Calculated properties

We ran PBE0@PBE on SnSi11 [Cm] and found that its theoretical minimum direct band gap is 1.609 eV.